| Crystal | Symmetry | Case | Theory | Remark | Result |
|---|---|---|---|---|---|
| ScCo2NiC | P4/mmm | neutral Ni vacancy, 30-atom cell | optB88-vdW | - | near-Fermi-level density of states (DOS, window half-width ≈ 0.4 eV) 0.606 states/eV per atom |
| Ga3 Mg1 Sn4 Sr2 | #115 | neutral Sn vacancy defect (site 3 of 3), 30-atom host supercell | HSE06 hybrid DFT | doubtful: a label or description may not fit the structure that was computed | near-Fermi-level density of states (DOS, window half-width ≈ 0.4 eV) 0.352 states/eV per atom |
| BaGa4O7 | Pmn21 | - | MACE-MPA-0 (machine-learned potential) | - | G_Hill 27.93 GPa; Young's modulus (Voigt–Reuss–Hill average) 61.83 GPa; ν_VRH 0.107 |
| nickel aluminate | #141 | Hf-for-Al substitution, 1 out of 8 | DFT-LDA | doubtful: it includes the strain energy of another functional's geometry | ΔE_sub -0.66 eV |